Computed values

K<sub>3</sub>CeBr<sub>7</sub> [Cm, No. 8] by HSE → calculated energy gap 1.54 eV
Mg2MnCr3S8 [R-3m] by r²SCAN → calculated energy gap 0.00 eV